Simulation summary

LDA gives a sheet of Fe2AsCl in P4mm (1 layer) (remark: doubtful) an E_vac − EF of 5.43 eV.
GGA-PBE predicts that a neutral vacant platinum site in a sheet of platinum diselenide (36-atom simulation cell) has a vertical height h between the lowest and highest atoms of 3.673 angstrom, a mean outward NN displacement Δr around the defect of -0.093 angstrom and a maximum change in position of a host atom of 0.653 angstrom.
LDA (VWN) gives silicon replacing carbon in Y2CH2 in P-3m1 (site fraction 1/6) a density of states N(E) averaged over approximately EF ± 0.4 eV of 0.267 states/eV per atom.
r2SCAN+rVV10 predicts that Sn3S4TeSe in P3m1 has a density of states N(E) averaged over approximately EF ± 0.4 eV of 0.169 states/eV per atom.
GGA-PBEsol gives the (010) face of orthorhombic indium monosulfide in Pnnm (10.7 Å thin film) a surface energy per unit area of 0.76 J/m^2.
rev-vdW-DF2 predicts that the neutral tantalum self-interstitial in NbTaPdS6 in Cm (relative to the pure elements, supercell of 27 atoms) (remark: doubtful: it includes the strain energy of another functional's geometry) has a ΔEf of -0.43 eV.
MACE-MPA-0 (machine-learned potential) gives Nb2CN in P4/mmm an ω_max(Γ) of the simulation cell of 529.8 cm^-1.
GGA-PBEsol gives molybdenum monoarsenide in P63/mmc a density of states N(E) averaged over approximately EF ± 0.4 eV of 0.486 states/eV per atom.
revTPSS predicts that palladium replacing ruthenium in NiRuSi4 in P4/mmm (site fraction 1/4) (remark: doubtful: it includes the strain energy of another functional's geometry) has a substitution energy of 0.05 eV.
rev-vdW-DF2 predicts that a neutral vacant tellurium site (site 2 of 2) in W2SSeTe2 in P3m1 (relative to the pure elements, supercell of 24 atoms) has a ΔEf of 1.88 eV.
GGA-PBE predicts that BaNaP in P-62m (remark: doubtful: it includes the strain energy of another functional's geometry) has an E_form of -0.79 eV per atom.
PBE+D3(BJ) gives a two-dimensional structure of TlLuAsCl in R3m (4 monolayers) (remark: doubtful) a CBM depth below vacuum of 4.96 eV.